- reduced-density amorphous InGaZnO4 (ρ = 5.24 g cm⁻³), O atom (bonded to 1 In, 1 Ga and 1 Zn; 2.53 Å from the defect) at an O vacancy (charge 0; the missing O was bonded to 2 Ga and 1 Zn; nearest metals Zn at 1.4 Å, Ga at 1.7 Å, Ga at 2.8 Å, Ga at 3.6 Å and In at 3.7 Å): r²SCAN (remark: not checked against measurements; a learned potential made the glass; with the core hole its sign may differ) initial-state O 1s core-level binding energy shift relative to the O average in the defect-free film 0.92 eV, O 1s binding energy shift without final-state effects, relative to the same atom in the absence of the defect 0.29 eV